DFT results

crystal & system & method & remark & activation energy from the adsorbed state [eV] & saddle-point energy relative to the separated reactants [eV] & transition-state energy relative to the adsorbed products [eV] \\
\hline
SiO$_{2}$(101) (α-cristobalite) with a surface hydroxyl density of 4.9 nm⁻² in the form of single silanols & etch step (*O)SiF3 + HF(g) → *OH + SiF4(g) (HF breaking the last Si-O back bond; once the site has reacted with 2 HF), 1.63 nm² cell & rev-vdW-DF2//r2SCAN+rVV10 & r2SCAN+rVV10 missed its lab check on barriers & 1.35 & 0.66 & 1.01 \\